DFT results

crystal; functional; remark; energy relative to bcc [meV atom⁻¹]
face-centered cubic Mo; WC; doubtful: it includes the strain energy of another functional's geometry; 429.3